Calculated properties

Crystal, Space group, System, Method, Remark, Result, measured
tetragonal Br2GdO2Sb, "P4mm, tetragonal", -, r2SCAN+rVV10, -, V/N 19.6 Å³/atom, -
Na2FeO4, Cmcm, neutral O vacancy, r2SCAN+U, -, change in net spin moment caused by a single vacancy 0.00 μB, -
tetragonal zirconium silicon telluride, "I4/mmm, tetragonal", (0 0 1) surface, r2SCAN, -, E_vac − E_F 4.86 eV, -
orthorhombic LiNOSi, "Pca2_1, orthorhombic", -, r2SCAN, -, E_form -2.04 eV/atom, -
tetragonal As2NiTh, "P4/nmm, tetragonal", -, r2SCAN, the magnetic order is undecided, net magnetization 0.07 Bohr magnetons per atom, -
Se dopant in Al48N48 under an applied strain of +1%, -, -, HSE (32% exact exchange) with Kumagai-Oba charge correction, -, (+/−) CTL depth 0.360 eV; effective Hubbard U of the defect 0.445 eV; E_opt 1.25 eV, -
tetragonal FInO3Sn, "P4_2/m, tetragonal", -, r2SCAN, -, E_form -1.90 eV/atom, -
trigonal magnesium bromide, "P-3m1, trigonal", -, r2SCAN+rVV10, -, ρ 3.85 g/cm3; energy relative to competing phases -929 meV/atom; energy of cohesion 3.30 eV/atom, "density 3.72 g/cm³ (trigonal), cohesive energy 214 kcal/mol (298 K)"